InNaK2As2 (Ibam, #72), electrons in the conduction band / r2SCAN+SOC / Seebeck coefficient S at T = 900 K and doping concentration 1e+18 cm⁻³ -442 μV/K / Seebeck coefficient S at T = 900 K and doping concentration 1e+19 cm⁻³ -259 μV/K / Seebeck coefficient S at T = 900 K and doping concentration 1e+20 cm⁻³ -156 μV/K
CaBaGe (Pnma, #62), electrons in the conduction band / r2SCAN+SOC (remark: The undoped crystal's own electrons and holes change the coefficient by 10 μV/K or more up to 10¹⁸ per cm³ at 600 K and up to 10¹⁹ at 900 K, and the second set's often at heavier doping and lower temperature too. Those values hang on the gap, and on giving electrons and holes the same relaxation time. r2SCAN usually makes a gap too narrow. HSE06 gives these bands a gap of 0.68 eV) / Seebeck coefficient S at T = 900 K and doping concentration 1e+18 cm⁻³ -204 μV/K / Seebeck coefficient S at T = 900 K and doping concentration 1e+19 cm⁻³ -272 μV/K / Seebeck coefficient S at T = 900 K and doping concentration 1e+20 cm⁻³ -186 μV/K / Seebeck coefficient S at T = 900 K and doping concentration 1e+21 cm⁻³ -88 μV/K
BaBi2Se4 (Cmcm), holes / r2SCAN+SOC (remark: The undoped crystal's own electrons and holes change the coefficient by 10 μV/K or more up to 10¹⁸ per cm³ at 300 K, up to 10¹⁹ at 600 K and up to 10²⁰ at 900 K, and the second set's often at heavier doping and lower temperature too. Those values, of which some even have their sign reversed, hang on the gap, and on giving electrons and holes the same relaxation time. r2SCAN usually makes a gap too narrow. HSE06 gives these bands a gap of 0.38 eV) / Seebeck coefficient S at T = 900 K and doping concentration 1e+18 cm⁻³ -116 μV/K / Seebeck coefficient S at T = 900 K and doping concentration 1e+19 cm⁻³ -59 μV/K / Seebeck coefficient S at T = 900 K and doping concentration 1e+20 cm⁻³ 270 μV/K / Seebeck coefficient S at T = 900 K and doping concentration 1e+21 cm⁻³ 154 μV/K
ordered AgGaTe1.5S0.5 (C2, #5), hole-type charge carriers / HSE06+SOC / Seebeck coefficient S at T = 900 K and doping concentration 1e+18 cm⁻³ 633 μV/K / Seebeck coefficient S at T = 900 K and doping concentration 1e+19 cm⁻³ 437 μV/K / Seebeck coefficient S at T = 900 K and doping concentration 1e+20 cm⁻³ 256 μV/K / Seebeck coefficient S at T = 900 K and doping concentration 1e+21 cm⁻³ 114 μV/K
C2H3CuN4S (P2_1/c, #14), hole-type charge carriers / r2SCAN+SOC (remark: The holes are so heavy that they may hop rather than move in bands, which the calculation assumes) / Seebeck coefficient S at T = 900 K and doping concentration 1e+18 cm⁻³ 876 μV/K / Seebeck coefficient S at T = 900 K and doping concentration 1e+19 cm⁻³ 678 μV/K / Seebeck coefficient S at T = 900 K and doping concentration 1e+20 cm⁻³ 479 μV/K / Seebeck coefficient S at T = 900 K and doping concentration 1e+21 cm⁻³ 280 μV/K
SnGaF5 (C2/c, #15), hole-type charge carriers / r2SCAN+SOC / Seebeck coefficient S at T = 900 K and doping concentration 1e+18 cm⁻³ 828 μV/K / Seebeck coefficient S at T = 900 K and doping concentration 1e+19 cm⁻³ 630 μV/K / Seebeck coefficient S at T = 900 K and doping concentration 1e+20 cm⁻³ 431 μV/K / Seebeck coefficient S at T = 900 K and doping concentration 1e+21 cm⁻³ 230 μV/K
rock-salt gallium(III) nitride, electrons in the conduction band / r2SCAN+SOC (remark: The undoped crystal's own electrons and holes change the coefficient by 10 μV/K or more up to 10¹⁸ per cm³ at 900 K, and the second set's often at heavier doping and lower temperature too. Those values hang on the gap, and on giving electrons and holes the same relaxation time. r2SCAN usually makes a gap too narrow. HSE06 gives these bands a gap of 1.90 eV) / Seebeck coefficient S at T = 900 K and doping concentration 1e+18 cm⁻³ -533 μV/K / Seebeck coefficient S at T = 900 K and doping concentration 1e+19 cm⁻³ -359 μV/K / Seebeck coefficient S at T = 900 K and doping concentration 1e+20 cm⁻³ -174 μV/K
ordered Ba0.5Sr0.5HfO3 (I-42m, #121), electrons in the conduction band / r2SCAN+SOC / Seebeck coefficient S at T = 900 K and doping concentration 1e+18 cm⁻³ -669 μV/K / Seebeck coefficient S at T = 900 K and doping concentration 1e+19 cm⁻³ -471 μV/K / Seebeck coefficient S at T = 900 K and doping concentration 1e+20 cm⁻³ -280 μV/K / Seebeck coefficient S at T = 900 K and doping concentration 1e+21 cm⁻³ -127 μV/K
Na4B2O5 (C2/c, #15), hole-type charge carriers / HSE06+SOC (remark: The holes are so heavy that they may hop rather than move in bands, which the calculation assumes) / Seebeck coefficient S at T = 900 K and doping concentration 1e+18 cm⁻³ 877 μV/K / Seebeck coefficient S at T = 900 K and doping concentration 1e+19 cm⁻³ 679 μV/K / Seebeck coefficient S at T = 900 K and doping concentration 1e+20 cm⁻³ 480 μV/K / Seebeck coefficient S at T = 900 K and doping concentration 1e+21 cm⁻³ 280 μV/K
ordered CaHf0.5Ti0.5O3 (P2_1/c, #14), hole-type charge carriers / r2SCAN+SOC / Seebeck coefficient S at T = 900 K and doping concentration 1e+18 cm⁻³ 888 μV/K / Seebeck coefficient S at T = 900 K and doping concentration 1e+19 cm⁻³ 689 μV/K / Seebeck coefficient S at T = 900 K and doping concentration 1e+20 cm⁻³ 492 μV/K / Seebeck coefficient S at T = 900 K and doping concentration 1e+21 cm⁻³ 301 μV/K
Cr2MoSi6 (C222, #21), hole-type charge carriers / HSE06+SOC / Seebeck coefficient S at T = 900 K and doping concentration 1e+18 cm⁻³ 614 μV/K / Seebeck coefficient S at T = 900 K and doping concentration 1e+19 cm⁻³ 519 μV/K / Seebeck coefficient S at T = 900 K and doping concentration 1e+20 cm⁻³ 326 μV/K / Seebeck coefficient S at T = 900 K and doping concentration 1e+21 cm⁻³ 162 μV/K
SnZnLi2S4 (Pc, #7), hole-type charge carriers / HSE06+SOC / Seebeck coefficient S at T = 900 K and doping concentration 1e+18 cm⁻³ 741 μV/K / Seebeck coefficient S at T = 900 K and doping concentration 1e+19 cm⁻³ 543 μV/K / Seebeck coefficient S at T = 900 K and doping concentration 1e+20 cm⁻³ 347 μV/K / Seebeck coefficient S at T = 900 K and doping concentration 1e+21 cm⁻³ 164 μV/K
pentacalcium fluoride triphosphate (P6_3/m, #176), hole-type charge carriers / HSE06+SOC (remark: The holes are so heavy that they may hop rather than move in bands, which the calculation assumes) / Seebeck coefficient S at T = 900 K and doping concentration 1e+18 cm⁻³ 848 μV/K / Seebeck coefficient S at T = 900 K and doping concentration 1e+19 cm⁻³ 650 μV/K / Seebeck coefficient S at T = 900 K and doping concentration 1e+20 cm⁻³ 452 μV/K / Seebeck coefficient S at T = 900 K and doping concentration 1e+21 cm⁻³ 255 μV/K
Zn2HgTe3 (Cc, #9), hole-type charge carriers / HSE06+SOC / Seebeck coefficient S at T = 900 K and doping concentration 1e+18 cm⁻³ 597 μV/K / Seebeck coefficient S at T = 900 K and doping concentration 1e+19 cm⁻³ 401 μV/K / Seebeck coefficient S at T = 900 K and doping concentration 1e+20 cm⁻³ 213 μV/K / Seebeck coefficient S at T = 900 K and doping concentration 1e+21 cm⁻³ 74 μV/K
ordered Ba0.5Sr0.5TiO3 (P4/mmm, #123), hole-type charge carriers / HSE06+SOC / Seebeck coefficient S at T = 900 K and doping concentration 1e+18 cm⁻³ 847 μV/K / Seebeck coefficient S at T = 900 K and doping concentration 1e+19 cm⁻³ 649 μV/K / Seebeck coefficient S at T = 900 K and doping concentration 1e+20 cm⁻³ 451 μV/K / Seebeck coefficient S at T = 900 K and doping concentration 1e+21 cm⁻³ 254 μV/K
GaNaH3BP2O10 (C2/c, #15), electrons in the conduction band / r2SCAN+SOC / Seebeck coefficient S at T = 900 K and doping concentration 1e+18 cm⁻³ -554 μV/K / Seebeck coefficient S at T = 900 K and doping concentration 1e+19 cm⁻³ -358 μV/K / Seebeck coefficient S at T = 900 K and doping concentration 1e+20 cm⁻³ -174 μV/K
Hg2P3Cl (C2/c, #15), electrons in the conduction band / r2SCAN+SOC / Seebeck coefficient S at T = 900 K and doping concentration 1e+18 cm⁻³ -588 μV/K / Seebeck coefficient S at T = 900 K and doping concentration 1e+19 cm⁻³ -392 μV/K / Seebeck coefficient S at T = 900 K and doping concentration 1e+20 cm⁻³ -211 μV/K / Seebeck coefficient S at T = 900 K and doping concentration 1e+21 cm⁻³ -108 μV/K
niobium oxydiiodide (C2, #5), hole-type charge carriers / HSE06+SOC / Seebeck coefficient S at T = 900 K and doping concentration 1e+18 cm⁻³ 760 μV/K / Seebeck coefficient S at T = 900 K and doping concentration 1e+19 cm⁻³ 563 μV/K / Seebeck coefficient S at T = 900 K and doping concentration 1e+20 cm⁻³ 365 μV/K / Seebeck coefficient S at T = 900 K and doping concentration 1e+21 cm⁻³ 174 μV/K
Ca2YBiO6 (R3), electrons / r2SCAN+SOC / Seebeck coefficient S at T = 900 K and doping concentration 1e+18 cm⁻³ -714 μV/K / Seebeck coefficient S at T = 900 K and doping concentration 1e+19 cm⁻³ -516 μV/K / Seebeck coefficient S at T = 900 K and doping concentration 1e+20 cm⁻³ -324 μV/K / Seebeck coefficient S at T = 900 K and doping concentration 1e+21 cm⁻³ -153 μV/K
gamma-lithium metaborate, hole-type charge carriers / HSE06+SOC / Seebeck coefficient S at T = 900 K and doping concentration 1e+18 cm⁻³ 868 μV/K / Seebeck coefficient S at T = 900 K and doping concentration 1e+19 cm⁻³ 670 μV/K / Seebeck coefficient S at T = 900 K and doping concentration 1e+20 cm⁻³ 472 μV/K / Seebeck coefficient S at T = 900 K and doping concentration 1e+21 cm⁻³ 280 μV/K
AgZn2GaSe4 (I-42m), holes / r2SCAN+SOC / Seebeck coefficient S at T = 900 K and doping concentration 1e+18 cm⁻³ 713 μV/K / Seebeck coefficient S at T = 900 K and doping concentration 1e+19 cm⁻³ 519 μV/K / Seebeck coefficient S at T = 900 K and doping concentration 1e+20 cm⁻³ 326 μV/K / Seebeck coefficient S at T = 900 K and doping concentration 1e+21 cm⁻³ 158 μV/K
BiCd2O6As (Cmc2_1, #36), electrons in the conduction band / r2SCAN+SOC / Seebeck coefficient S at T = 900 K and doping concentration 1e+18 cm⁻³ -696 μV/K / Seebeck coefficient S at T = 900 K and doping concentration 1e+19 cm⁻³ -498 μV/K / Seebeck coefficient S at T = 900 K and doping concentration 1e+20 cm⁻³ -300 μV/K / Seebeck coefficient S at T = 900 K and doping concentration 1e+21 cm⁻³ -101 μV/K
MgCaBaTe3 (Cmcm, #63), electrons in the conduction band / r2SCAN+SOC / Seebeck coefficient S at T = 900 K and doping concentration 1e+18 cm⁻³ -540 μV/K / Seebeck coefficient S at T = 900 K and doping concentration 1e+19 cm⁻³ -344 μV/K / Seebeck coefficient S at T = 900 K and doping concentration 1e+20 cm⁻³ -162 μV/K
silver lanthanum double molybdate (I-4, #82), hole-type charge carriers / HSE06+SOC (remark: The holes are so heavy that they may hop rather than move in bands, which the calculation assumes) / Seebeck coefficient S at T = 900 K and doping concentration 1e+18 cm⁻³ 856 μV/K / Seebeck coefficient S at T = 900 K and doping concentration 1e+19 cm⁻³ 657 μV/K / Seebeck coefficient S at T = 900 K and doping concentration 1e+20 cm⁻³ 459 μV/K / Seebeck coefficient S at T = 900 K and doping concentration 1e+21 cm⁻³ 263 μV/K